DFT results

Formula; Space group; Case; Functional; Remark; Result
ordered PbS0.625Se0.125Te0.25; #10; -; optB88-vdW; doubtful; hole effective mass (harmonic mean over directions) 0.120 m_e
Ac2NOCl; #156; -; DFT-r2SCAN; -; "hole effective mass (harmonic mean over directions) 5.779 m_e; G_Hill 28.87 GPa; modulus of elasticity (Hill average) 75.25 GPa; stiffness matrix element C11 122.4 GPa; stiffness matrix element C12 69.61 GPa"
C2H6N10O2; #2; at 3 GPa; r²SCAN+D3(BJ); doubtful: two programs disagree under rVV10; hole effective mass (harmonic mean over directions) 3.035 m_e
GaAgTe2; #122; +1.5% biaxial strain in the (001) plane; DFT-PBEsol; doubtful: the gap is so narrow that the bands may be inverted; hole effective mass (harmonic mean over directions) 0.070 m_e
AgCrP2S6; P2/c; +2.4% uniaxial strain along [001], other dimensions held; rev-vdW-DF2; "not the ground state; doubtful"; hole effective mass (harmonic mean over directions) 1.171 m_e
NbLi3S3Se; #160; -; DFT (LDA); doubtful; hole effective mass (harmonic mean over directions) 1.787 m_e
MoMg2O4; #15; -; DFT-r2SCAN; doubtful; hole effective mass (harmonic mean over directions) 4.257 m_e
AgLiK2Br2Cl2; #25; -; DFT-PBEsol; -; "hole effective mass (harmonic mean over directions) 1.082 m_e; median optical excitation energy 8.358 eV"
ordered SrAl1.5Ga0.5Se4; #6; -; DFT-r2SCAN; -; hole effective mass (harmonic mean over directions) 0.716 m_e
C4H12Cl2CoN20; P4nc; at 16 GPa; vdW-DF; -; "hole effective mass (harmonic mean over directions) 1.024 m_e; maximum local spin moment 0.831 Bohr magnetons"
RbBrF2; #166; on the lattice of CsBrF2; vdW-DF-cx; doubtful; hole effective mass (harmonic mean over directions) 4.180 m_e
PdSiS; #29; -; BEEF-vdW; doubtful: the gap is so narrow that the bands may be inverted; hole effective mass (harmonic mean over directions) 0.360 m_e